Computed values

[HISS] α-quartz silicon dioxide, Sn-for-Si substitution adjacent to a Si vacancy, net spin moment: 0 μB for charge -2, 1 μB for charge -3 (remark: the same atoms are lower as another defect; a lower electronic state was found; it has rearranged away from the named sites; one charge is never the lowest (negative U); an unsure charge correction; one vibration describes it poorly; the carrier changes its orbital on the way; such barriers missed their lab check, and real ones can be far lower): E_b,n (classical, CC diagram, q = -2 before capture) = 1.53 eV
[PBEsol ΔSCF on r2SCAN+rVV10 geometries] adsorbate-free Co (0001) facet, C atom (bonded to 2 H, C and Al; C-C 1.53 Å, C-Al 2.03 Å) of intact adsorbed AlEt3, surface coverage 1.19 nm⁻² (remark: not checked against measurements; partly dissociated, with a bond stretched by over 18%; at best metastable, as a reacted form is lower): core-level C 1s binding-energy shift (relative to C bonded to 2 H, C and Al in gaseous AlEt3, after adding the adsorbate-free surface's work function) = -1.10 eV
[GGA-PBEsol] clean, 2×1-reconstructed (001) face of silicon, band of the Ge-H stretch of GeH2 bonded to C and Si (the lower in wavenumber of 2 such; one mode per cell) at the reacting site after the step GeH3CH3(g) → GeH2CH3* + H* (at the two atoms of one dimer (bare Si and bare Si)), 2.4 nm² per periodic cell (remark: the product may have lower forms): harmonic vibrational wavenumber ν̃ = 2036 cm-1
[GGA-PBEsol] polar orthorhombic (Pca21) Hf₀.₅Zr₀.₅O₂ with Ga on 6.25% of the cation sites and P on 6.25% of the cation sites, fully relaxed Hf₁₄Zr₁₄Ga₂P₂O₆₄ supercell, one special quasi-random structure: ⟨ε^S⟩, static relative permittivity = 25.2, static dielectric constant along the long a axis at fixed strain = 21.0, clamped static relative permittivity along b = 25.6, static dielectric constant along the polar c axis at fixed strain = 29.0